Calculated properties

Calculations on ScHfN2(10-14) surface (R-3m, rhombohedral) with the study of adsorption in HSE06 (starting from r2SCAN's structures) yield a DFT-HSE06 adsorption energy of atomic hydrogen of -0.23 eV.
Calculations on Sr4As2S(100) surface (I-42d, tetragonal) with the study of adsorption in HSE06 (starting from r2SCAN's structures) (remark: at this coverage) yield a DFT-HSE06 adsorption energy of atomic hydrogen of 0.61 eV.
Calculations on the (110) surface of AgInTe2 (I-42d) (slab: large) with the study of adsorption in HSE06 (starting from r2SCAN's structures) (remark: at this coverage) yield a DFT-HSE06 adsorption energy of atomic hydrogen of 1.03 eV.
Calculations on Cu2MgSnTe4(001) surface (I-42m, tetragonal) with the study of adsorption in HSE06 (starting from r2SCAN+rVV10's structures) (remark: at this coverage) yield a DFT-HSE06 adsorption energy of atomic hydrogen of 1.20 eV.
Calculations on W3NiB3(130) surface (Cmcm, orthorhombic) with the study of adsorption in HSE06 (starting from r2SCAN's structures) yield a DFT-HSE06 adsorption energy of atomic hydrogen of -1.015 eV.
Calculations on pseudobrookite-type Al2TiO5(011) surface with the study of adsorption in HSE06 (starting from r2SCAN's structures) yield a DFT-HSE06 adsorption energy of atomic hydrogen of -0.15 eV.
With the study of adsorption in HSE06 (starting from r2SCAN's structures), we obtain for MgHf5N6(131) surface (C2/m, monoclinic) a DFT-HSE06 adsorption energy of atomic hydrogen of -0.641 eV.
Calculations on Ti4CuN2(130) surface (Cmcm, orthorhombic) with the study of adsorption in HSE06 (starting from r2SCAN+rVV10's structures) yield a DFT-HSE06 adsorption energy of atomic hydrogen of -1.32 eV.
Calculations on Zr5TiN6(131) surface (C2/m, monoclinic) with the study of adsorption in HSE06 (starting from r2SCAN's structures) yield a DFT-HSE06 adsorption energy of atomic hydrogen of -0.28 eV, a DFT-HSE06 adsorption energy of atomic sulfur of -1.71 eV and an E_ads(H) − E_ads(S) (HSE06) of 1.43 eV.
With the study of adsorption in HSE06 (starting from r2SCAN's structures), we obtain for Sc2Ti2N3(31-1) surface (C2/m, monoclinic) a DFT-HSE06 adsorption energy of atomic hydrogen of -0.904 eV.
With the study of adsorption in HSE06 (starting from r2SCAN's structures), we obtain for Ca3CdO4(201) surface (Cmmm, orthorhombic) a DFT-HSE06 adsorption energy of atomic hydrogen of 0.63 eV.
Calculations on LaRh5P2(103) surface (Immm, orthorhombic) with the study of adsorption in HSE06 (starting from r2SCAN's structures) yield a DFT-HSE06 adsorption energy of atomic hydrogen of -0.82 eV, a ΔE_ads(CO) at the HSE06 level of -2.042 eV and a ΔE_ads(H) − ΔE_ads(CO) (HSE06) of 1.22 eV.